r²SCAN on r²SCAN+rVV10 geometries predicts that a surface Si atom (bonded to 3 Si, and to Ru of the adsorbate; 3.0 Å below the adsorbate-free surface's top heavy atom) beside reacted RuO4 (split into O2Ru (on Si) and 2 × O (on Si)) on Si(100)-2×1 surface saturated with H–Si–Si–OH dimers, all oriented the same way within a row (coverage 0.85 × 10¹⁴ cm⁻²) (remark: other products may be lower) has a ground-state QTAIM charge of Si of 0.51 e and a final-state partial charge on Si from Bader analysis, including the charge of the core hole of -1.22 e.
r²SCAN on r²SCAN+rVV10 geometries predicts that a surface Si atom (bonded to 4 O, and to N of the adsorbate; 1.5 Å below the adsorbate-free surface's top heavy atom) beside intact adsorbed N2H4 on SiO2 (amorphous, dried, strained and exposed Si, free OH: 1.4/nm²) (coverage 0.69 × 10¹⁴ cm⁻²) (remark: one small patch, and a learned potential made the glass; the surface is metastable, as it has a lower form) has a ground-state QTAIM charge of Si of 3.20 e and a final-state partial charge on Si from Bader analysis, including the charge of the core hole of 3.27 e.
r²SCAN on r²SCAN+rVV10 geometries predicts that a Si atom (in ClH2Si; bonded to 2 H and Cl, and to N of the surface) of the adsorbed product of the step N-H* + SiH2Cl2 → N-SiH2Cl* + HCl on β-Si3N4(0001) surface with 6.0 NH2 and 6.0 NH groups per nm² (coverage 0.67 × 10¹⁴ cm⁻²) (remark: the product may have lower forms) has a ground-state QTAIM charge of Si of 2.81 e, a final-state partial charge on Si from Bader analysis, including the charge of the core hole of 2.27 e and a screening electrons gained by the adsorbate with the core hole (Bader count, which overstates charge transfer) of 0.38.
r²SCAN on r²SCAN+rVV10 geometries predicts that a Si atom (bonded to 2 F, and to Co and Si of the surface) of intact adsorbed SiF2 on pristine CoSi2(111) terminated by a complete Si–Co–Si triple layer (coverage 0.91 × 10¹⁴ cm⁻²) has a ground-state QTAIM charge of Si of 1.85 e, a final-state partial charge on Si from Bader analysis, including the charge of the core hole of 1.25 e and a screening electrons gained by the adsorbate with the core hole (Bader count, which overstates charge transfer) of 1.43.
DFT (r2SCAN) gives a B–F defect pair (B_C–F_C) in 4H-carborundum in P6_3mc (4H host, defect of charge 0 at the C site having 4 Si atoms 1.89 Å away) a Si Bader charge (one atom, 1.7 Å from the defect center) of 1.88 e, an average Bader charge of 2 Si atoms 2.3 Å from the defect center of 2.55 e, an average Bader charge of 2 Si atoms 2.4 Å from the defect center of 2.79 e, an average Bader charge of 2 C atoms 2.4 Å from the defect center of -2.75 e, a Si Bader charge (one atom, 2.9 Å from the defect center) of 2.74 e and a C Bader charge (one atom, 3.1 Å from the defect center) of -2.74 e.